compound & symmetry & case & functional & remark & formation energy [eV/atom] & lab value \\
\hline
InScO3 & R32 & - & WC & doubtful: it includes the strain energy of another functional's geometry & -2.60 & - \\
Li2ScInI6 & Fm-3m & - & PBE & - & -0.89 & - \\
β-platinum(IV) oxide & - & - & r2SCAN & - & -0.64 & PtO2 (phase not stated): formation enthalpy -133.3 kJ/mol \\
TiTaCN & R3m & - & PET-OMat-S (machine-learned potential) & - & -1.13 & - \\
TaWN2 & Pmm2 & Pmm2 configuration, 17% heteroatomic pairs & PBEsol & - & -0.84 & - \\
La4AgGaO8 & C2/m & - & PBE & doubtful: it includes the strain energy of another functional's geometry & -2.67 & - \\
BaSr2Sn3O9 & P-3m1 & - & PBEsol & - & -2.32 & - \\
Ba2ZrPbO6 & P4/mmm & - & PBEsol & - & -2.61 & - \\
Ni3N & P6322 & - & r2SCAN & doubtful: it includes the strain energy of another functional's geometry & 0.00 & - \\
Mn2PtNi & P4/mmm & - & PBEsol & not the ground state & -0.09 & - \\
ScTaO4 & I-4m2 & - & r2SCAN & doubtful: it includes the strain energy of another functional's geometry & -3.47 & - \\
Hf4Se5Te3 & Cm & Cm order with 33% unlike pairs & PBE+D3(BJ) & - & -1.13 & - \\
ordered Sn0.75Ge0.25O & Cm & - & LDA & doubtful: it includes the strain energy of another functional's geometry & -1.20 & - \\
TiPt3Se8 & C2/m & - & rev-vdW-DF2 & - & -0.52 & - \\
CsKAgAuCl6 & P42/mmc & - & PBEsol & - & -1.10 & - \\
BaCaHf2O6 & P4/mmm & - & r2SCAN & doubtful: it includes the strain energy of another functional's geometry & -3.65 & - \\
Cu2InAlO4 & Imm2 & - & PBEsol & - & -1.61 & - \\
IrPdSi2 & Pmn21 & - & r2SCAN & - & -0.67 & - \\
MnSSe & P2/m & - & rev-vdW-DF2 & - & -0.57 & - \\
AuCuIn2O4 & C2/m & - & MACE-MPA-0+D3(BJ) (machine-learned potential) & - & -1.19 & - \\
NbCo2Al & P4/mmm & - & revPBE & doubtful: it includes the strain energy of another functional's geometry & -0.34 & - \\
ordered Sn0.5Si0.5O2 & Pnc2 & - & r2SCAN & - & -2.27 & - \\
ordered AlSe0.5S0.5 & P-6m2 & - & r2SCAN & doubtful: it includes the strain energy of another functional's geometry & -0.92 & - \\
AlNbO4 & P-4m2 & - & SevenNet-0+D3(BJ) (machine-learned potential) & - & -2.60 & - \\